Computed values

We ran PET-OMAD-S+D3(BJ) (machine-learned potential) on trigonal HgCd₃S₃Se (space group P3m1) and found that its C44 is 11.64 GPa, its Poisson's ratio νH in the Hill approximation is 0.397, its longitudinal wave speed cL in a polycrystal is 3.695 km/s, its isotropic aggregate VS is 1.525 km/s and its Debye temperature from elastic constants is 175.8 K.

When hexagonal Hf₂S (space group P6₃/mmc) is calculated with PET-OMAD-S (machine-learned potential), the C44 is 89.36 GPa, the Poisson's ratio νH in the Hill approximation is 0.268, the longitudinal wave speed cL in a polycrystal is 4.335 km/s, the isotropic aggregate VS is 2.439 km/s and the Debye temperature from elastic constants is 303.5 K.

When C2GeSi7 (space group R3m) is calculated with SevenNet-0 (machine-learned potential), the C44 is 39.94 GPa, the Poisson's ratio νH in the Hill approximation is 0.319, the Vickers hardness predicted by an empirical model is 5.896 GPa, the longitudinal wave speed cL in a polycrystal is 6.888 km/s, the isotropic aggregate VS is 3.552 km/s and the Debye temperature from elastic constants is 472.5 K.

We ran PET-OMat-S (machine-learned potential) on Ti2RhN (space group R-3m) and found that its C44 is 60.15 GPa, its Poisson's ratio νH in the Hill approximation is 0.303, its longitudinal wave speed cL in a polycrystal is 6.800 km/s, its isotropic aggregate VS is 3.617 km/s and its Debye temperature from elastic constants is 518.5 K.

When B7PSb6 (space group I-4m2) is calculated with SevenNet-0 (machine-learned potential), the C44 is 62.10 GPa, the Poisson's ratio νH in the Hill approximation is 0.328, the Vickers hardness predicted by an empirical model is 6.894 GPa, the longitudinal wave speed cL in a polycrystal is 5.584 km/s, the isotropic aggregate VS is 2.826 km/s and the Debye temperature from elastic constants is 364.2 K.

When trigonal Cd₃Hg₃SeTe₅ (space group P3m1) is calculated with PET-MAD-S 1.6 (machine-learned potential), the C44 is 9.53 GPa, the Poisson's ratio νH in the Hill approximation is 0.361, the longitudinal wave speed cL in a polycrystal is 2.883 km/s, the isotropic aggregate VS is 1.344 km/s and the Debye temperature from elastic constants is 138.6 K.

We ran PET-MAD-S 1.6 (machine-learned potential) on IrAgCu6 (space group P4/mmm) and found that its C44 is 88.01 GPa, its Poisson's ratio νH in the Hill approximation is 0.325, its longitudinal wave speed cL in a polycrystal is 4.518 km/s, its isotropic aggregate VS is 2.303 km/s and its Debye temperature from elastic constants is 330.2 K.

When tetragonal AlHg₂CuSe₄ (space group I4̄2m) is calculated with PET-OMAD-S (machine-learned potential), the C44 is 26.54 GPa, the highest Γ-point phonon frequency of the simulation cell is 331.3 cm⁻¹, the Poisson's ratio νH in the Hill approximation is 0.355, the longitudinal wave speed cL in a polycrystal is 3.517 km/s, the isotropic aggregate VS is 1.665 km/s and the Debye temperature from elastic constants is 191.4 K.

When trigonal Ga₃Fe₂ (space group P3̄m1) is calculated with PET-OMat-S (machine-learned potential), the C44 is 39.99 GPa, the Poisson's ratio νH in the Hill approximation is 0.312, the longitudinal wave speed cL in a polycrystal is 4.729 km/s, the isotropic aggregate VS is 2.472 km/s and the Debye temperature from elastic constants is 334.9 K.

We ran PET-MAD-S 1.6 (machine-learned potential) on tetragonal MgBeSi₂P₄ (space group I4̄) and found that its C44 is 62.41 GPa, its Poisson's ratio νH in the Hill approximation is 0.259, its longitudinal wave speed cL in a polycrystal is 7.881 km/s, its isotropic aggregate VS is 4.495 km/s and its Debye temperature from elastic constants is 558.6 K.

When tetragonal SnMg₂GeN₄ (space group I4̄) is calculated with PET-MAD-S 1.6 (machine-learned potential), the C44 is 123.1 GPa, the Poisson's ratio νH in the Hill approximation is 0.263, the longitudinal wave speed cL in a polycrystal is 7.146 km/s, the isotropic aggregate VS is 4.052 km/s and the Debye temperature from elastic constants is 572.6 K.

We ran DFT-PBEsol on Cd2HgS2Te (space group P3m1) and found that its C44 is 12.36 GPa, its Poisson's ratio νH in the Hill approximation is 0.369, its longitudinal wave speed cL in a polycrystal is 3.409 km/s, its isotropic aggregate VS is 1.553 km/s and its Debye temperature from elastic constants is 172.0 K.

We ran PET-OMat-S (machine-learned potential) on rhombohedral B₄P₂AsSb (space group R3m) and found that its C44 is 104.5 GPa, its Poisson's ratio νH in the Hill approximation is 0.163, its Vickers hardness predicted by an empirical model is 16.92 GPa, its longitudinal wave speed cL in a polycrystal is 7.864 km/s, its isotropic aggregate VS is 4.989 km/s and its Debye temperature from elastic constants is 679.1 K.

When tetragonal PtTa (space group P4/mmm) is calculated with PET-OMat-S (machine-learned potential), the C44 is 148.4 GPa, the Poisson's ratio νH in the Hill approximation is 0.279, the longitudinal wave speed cL in a polycrystal is 4.570 km/s, the isotropic aggregate VS is 2.531 km/s and the Debye temperature from elastic constants is 330.4 K.

When tetragonal TiCs₂Br₄Cl₂ (space group I4/mmm) is calculated with PET-OMat-S (machine-learned potential), the C44 is 4.97 GPa, the Poisson's ratio νH in the Hill approximation is 0.287, the longitudinal wave speed cL in a polycrystal is 1.973 km/s, the isotropic aggregate VS is 1.078 km/s and the Debye temperature from elastic constants is 108.1 K.

We ran PET-OMat-S (machine-learned potential) on trigonal Mn₂SiMoC₄ (space group P3m1) and found that its C44 is 29.76 GPa, its Poisson's ratio νH in the Hill approximation is 0.382, its longitudinal wave speed cL in a polycrystal is 7.393 km/s, its isotropic aggregate VS is 3.234 km/s and its Debye temperature from elastic constants is 487.8 K.

We ran PET-MAD-S 1.6 (machine-learned potential) on Cs2AlH5 (space group P4/mmm) and found that its C44 is 14.99 GPa, its Poisson's ratio νH in the Hill approximation is 0.217, its longitudinal wave speed cL in a polycrystal is 3.285 km/s, its isotropic aggregate VS is 1.976 km/s and its Debye temperature from elastic constants is 239.6 K.

When trigonal Ga₂Ti₆O (space group P3̄m1) is calculated with HISS (remark: doubtful: the cell is unstable against strain in DFT), the C44 is 92.28 GPa, the Poisson's ratio νH in the Hill approximation is 0.262, the longitudinal wave speed cL in a polycrystal is 6.979 km/s, the isotropic aggregate VS is 3.966 km/s and the Debye temperature from elastic constants is 539.0 K.

When tetragonal InScN₂ (space group P4/nmm) is calculated with PET-OMAD-S (machine-learned potential), the C44 is 120.0 GPa, the Poisson's ratio νH in the Hill approximation is 0.245, the longitudinal wave speed cL in a polycrystal is 7.122 km/s, the isotropic aggregate VS is 4.138 km/s and the Debye temperature from elastic constants is 599.3 K.

We ran MACE-MPA-0 (machine-learned potential) on trigonal Sn₂CdSe₃ (space group P3̄m1) and found that its C44 is 21.96 GPa, its Poisson's ratio νH in the Hill approximation is 0.346, its longitudinal wave speed cL in a polycrystal is 3.433 km/s, its isotropic aggregate VS is 1.665 km/s and its Debye temperature from elastic constants is 187.1 K.

We ran DFT-PBEsol on rhombohedral InCdSbSe (space group R3m) and found that its C44 is 15.50 GPa, its Poisson's ratio νH in the Hill approximation is 0.325, its longitudinal wave speed cL in a polycrystal is 3.504 km/s, its isotropic aggregate VS is 1.783 km/s and its Debye temperature from elastic constants is 188.3 K.

When trigonal GaIn₅P₆ (space group P3m1) is calculated with PET-MAD-S 1.6 (machine-learned potential), the C44 is 27.44 GPa, the Poisson's ratio νH in the Hill approximation is 0.289, the Vickers hardness predicted by an empirical model is 4.946 GPa, the longitudinal wave speed cL in a polycrystal is 4.883 km/s, the isotropic aggregate VS is 2.660 km/s and the Debye temperature from elastic constants is 302.9 K.

When AlHf₂C MAX phase (space group P6₃/mmc) is calculated with SevenNet-0 (machine-learned potential), the C44 is 57.18 GPa, the Poisson's ratio νH in the Hill approximation is 0.317, the longitudinal wave speed cL in a polycrystal is 4.667 km/s, the isotropic aggregate VS is 2.416 km/s and the Debye temperature from elastic constants is 314.0 K.

We ran DFT-HSE06 on tetragonal Bi₂Fe (space group I4/mcm) (remark: doubtful) and found that its C44 is 13.51 GPa, its Poisson's ratio νH in the Hill approximation is 0.368, its longitudinal wave speed cL in a polycrystal is 2.716 km/s, its isotropic aggregate VS is 1.241 km/s and its Debye temperature from elastic constants is 143.7 K.